Compound, Symmetry, Case, Functional, Remark, Result
Ta6Nb2CN3, "P2/m, #10", "neutral vacant Ta site (site 3 of 3), 24-atom cell", r²SCAN, -, density of states N(E) averaged over approximately EF ± 0.4 eV 0.400 states/eV per atom
TaMoS3Se, "P3m1, #156", "Bi incorporated on the Se sublattice (next to 3 Ta), 1 in 6", r²SCAN+D3(BJ), -, density of states N(E) averaged over approximately EF ± 0.4 eV 0.330 states/eV per atom
Pb2Si4CGe5, "R3, #146", -, HSE, doubtful: it includes the strain energy of another functional's geometry, E_f 0.37 eV per atom
2H-NbS2, -, "Si incorporated on the S sublattice, 1 in 16", LDA, doubtful: it includes the strain energy of another functional's geometry, substitution energy E_sub 1.80 eV
Zr2TaSe6, "C2/m, #12", "two-dimensional (2D) nanosheet, 2 layers", r²SCAN+D3(BJ), -, density of states N(E) averaged over approximately EF ± 0.2 eV 0.336 states/eV per atom
In4SnTe5, I4/mmm, -, PET-OMAD-S (machine-learned potential), without LO-TO splitting, maximum zone-center phonon frequency (no LO-TO splitting) 117 cm-1
La2Pt4Al3Sn, P-4m2, "neutral Pt vacancy (site 1 of 3), 30-atom cell", LAK, -, density of states N(E) averaged over approximately EF ± 0.4 eV 0.491 states/eV per atom
Zr3Pd2Zn7, "C2/m, #12", "Y incorporated on the Zr sublattice (15-fold site), 1 in 9", r²SCAN, -, substitution energy E_sub -0.05 eV